When K2ZnZrSeS3 (space group Cm) is calculated with DFT-r2SCAN, the ΔHf is -1.5 eV per atom.
When LiTi2SiO2 (space group P63/mmc, #194) is calculated with DFT-r2SCAN, the ΔHf is -2.1 eV per atom.
When BaY4Ga5 (space group Pmma, #51) is calculated with r2SCAN+rVV10, the ΔHf is -0.7 eV per atom.
When Al2TeO6 (space group P42/mnm, #136) is calculated with DFT-r2SCAN, the ΔHf is -2.4 eV per atom.